Calculations on an In atom (neighbours O at 2.07, 2.14, 2.18, 2.20, 2.32 and 2.52 Å; nearest metal Ga at 3.00 Å; 4.19 Å from the defect) at an O vacancy (charge +1; the missing O was bonded to 1 In and 3 Ga; nearest metals In at 2.0 Å, Ga at 2.1 Å, Ga at 2.2 Å, Ga at 2.4 Å and Ga at 3.1 Å) in amorphous In-Ga mixed oxide with a molar In-to-Ga ratio of 1:2 with LAK on r2SCAN geometries (remark: not checked against measurements; a learned potential made the glass; the isotropic part lacks core polarization; this form is never the stable one in HSE06) yield an isotropic ¹¹⁵In HFCC of 91.0 MHz, a principal ¹¹⁵In hyperfine coupling constant of least magnitude of 88.0 MHz, an A_mid(¹¹⁵In) (hyperfine principal value of intermediate magnitude) of 88.0 MHz and a principal ¹¹⁵In hyperfine coupling constant of greatest magnitude of 96.0 MHz. Calculations on gaseous GeF3I (name: trifluoroiodogermane) with B2GP-PLYP-D3(BJ)//ωB97X-D3(BJ) yield a vertical IP of 11.02 eV. With scalar-relativistic r2SCAN, we obtain for the isolated neutral As–Sn diatomic system (zero of energy at infinitely separated atoms, lowest electronic state obtained) (remark: not checked against measurements) an E_int at R = 2.2 Å of -2.328 eV. With r2SCAN-D4//ωB97X-D3(BJ), we obtain for the gas-phase ion-pair formation e⁻ + Ru(cod)(CO)3 → Ru(cod)(CO)2⁻ + CO⁺ + e⁻ (cod: 1,5-cyclooctadiene) (remark: not checked against measurements) a 0 K thermochemical limit for the reaction of 14.13 eV. With ωB97M-V//PBE0-D3(BJ), we obtain for the gas-phase reaction SiH3(NSi2H6) + H2O → SiH2(NSi2H6)(OH) + H2 (NSi2H6: disilylamido) a reaction enthalpy change, ΔH_rxn (298 K) of -95.0 kJ/mol, a ΔG (298 K, 1 bar) of -88 kJ/mol, a ΔG (500 K, 1 bar) of -84 kJ/mol and a ΔG (700 K, 1 bar) of -81 kJ/mol. With DD-RSH-CAM, we obtain for interstitial C in zinc-blende AlP (F-43m) (remark: a lower state may be missing; this method missed its lab check on levels) an emission bandwidth at 300 K for electron capture by a center of charge +1 of 0.39 eV. With RPBE//r2SCAN+rVV10, we obtain for the reaction Si2H6(g) → SiH3* + SiH3* (dissociative adsorption) at the two atoms of one dimer (bare Si and bare Si) on H-precovered Si(001)-(2×1), reaction site excepted, with one Ge atom in the subsurface directly under the site (A = 2.36 nm² per surface cell) (remark: not checked against measurements) an E_ads of the unreacted molecule (negative = bound) of 0.15 eV and an energy change on going from the separated reactants to the product of -1.88 eV. Calculations on a surface Ti atom (bonded to 7 Si, and to O of the adsorbate; 0.1 Å above the adsorbate-free surface's top heavy atom) beside intact adsorbed AlMe2(OiPr) on TiSi2(001) (Strukturbericht C54, clean surface) (θ = 0.64 nm⁻²) with r2SCAN on r2SCAN+rVV10 geometries (remark: the thin slab distorts; the surface is metastable, as it has a lower form; a bond of the surface opens) yield a Bader charge on Ti in the ground state of 1.37 e and a final-state partial charge on Ti from Bader analysis, including the charge of the core hole of 0.97 e. Calculations on gaseous SiF2(OH)2 (name: difluorodihydroxysilane) with binary-encounter-Bethe (BEB) theory on Hartree-Fock orbitals with an ωB97M-V threshold (remark: not checked against measurements) yield a Maxwell-averaged electron ionisation rate coefficient ⟨σv⟩ at T_e = 2 eV of 2e-17 m³/s, a Maxwell-averaged electron ionisation rate coefficient ⟨σv⟩ at T_e = 3 eV of 3.1e-16 m³/s, a Maxwell-averaged electron ionisation rate coefficient ⟨σv⟩ at T_e = 5 eV of 3.6e-15 m³/s and a Maxwell-averaged electron ionisation rate coefficient ⟨σv⟩ at T_e = 10 eV of 2.9e-14 m³/s. With ωB97M-V//ωB97X-D3(BJ), we obtain for gaseous MoCp2Cl (name: chlorobis(cyclopentadienyl)molybdenum) (remark: not checked against measurements; spin-contaminated) a vertical IP of 6.38 eV. With r2SCAN on r2SCAN+rVV10 geometries, we obtain for a C atom (in CHO2; bonded to H and 2 O) of reacted HCOOH (split into CHO2 (on Al) and H (on O)) on a-Al2O3 with OH coverage of 7.2 nm⁻² (θ = 0.90 nm⁻²) (remark: one small patch, and a learned potential made the glass; the surface is metastable, as it has a lower form; other products may be lower; less sure, as electrons probably drifted into a level that the hole pulls down) a final-state partial charge on C from Bader analysis, including the charge of the core hole of 0.55 e and a core-hole-induced increase in the adsorbate's Bader electron count (overestimates CT) of 0.25. Calculations on Fe on In's site in zinc-blende InP (F-43m) with DD-RSH-CAM (remark: this method missed its lab check on levels) yield a zero-phonon line for electron capture in charge state 0 of 0.77 eV, a Franck–Condon relaxation energy on electron trapping by the 0 charge state of 0.19 eV, a mean phonon energy E_ph for capture of an electron by the 0 charge state of 35 meV, a lower bound on the Huang–Rhys factor S for electron capture in charge state 0 of 5.4, a classical NMP barrier (e⁻ capture, initial charge state 0) of 0.47 eV and a luminescence peak if a centre of charge 0 captures an electron radiatively of 0.59 eV. With r2SCAN + T-matrix and Boltzmann transport, we obtain for scandium substituting for indium in indium gallium zinc oxide (No. 160) (chemically ordered cell with 1 × 10²⁰ neutral defects per cm³, at 300 K within the relaxation time approximation) (remark: this method missed its lab check; the real, disordered material conducts heat much less well) a phonon frequency at 50% cumulative lattice thermal conductivity of 1.7 THz and a phonon mean free path at 50% cumulative thermal conductivity of 190 nm. With r2SCAN, we obtain for lithium niobate (No. 161) (structure type LiNbO3, tensile axis ∥ [2-1-10], other σ_ij = 0) an elastic strain energy per atom under a tensile strain of 8.7% of 35.3 meV atom⁻¹, an elastic strain energy per atom under a tensile strain of 10% of 44.1 meV atom⁻¹ and an elastic strain energy per atom under a tensile strain of 12.5% of 60.1 meV atom⁻¹. Calculations on the Σ3 (112)[1-10] symmetric tilt CSL boundary in CsCl-type RuAl with Al substituted by Mo (solute concentration at the boundary of 1 atom/0.87 nm²) with RPBE (remark: not checked against measurements) yield a Rice-Wang change in cleavage work per impurity atom (negative when embrittling), impurity at its minimum-energy site on either cleaved surface of 0.41 eV. With HSE06, we obtain for a gold interstitial in quartz (silica) (No. 154) (charge +2, spin 1/2, about C2 symmetry, nucleus: O with 2 Si at 1.70 Å and 1 Au at 2.04 Å, 2.04 Å from the atom with the most spin, mean of 2 alike) a ¹⁷O isotropic hyperfine coupling constant of -29.8 MHz, a ¹⁷O anisotropic hfi parameter (A∥ − a)/2 of -13.2 MHz, a ¹⁷O nuclear quadrupole coupling e²Qq/h of 6.96 MHz, a η of 0.03, an integrated spin magnetization in the atom's Voronoi volume of 0.074 electrons and a N_s↑ − N_s↓ in the atom's PAW sphere of 0.004 electrons.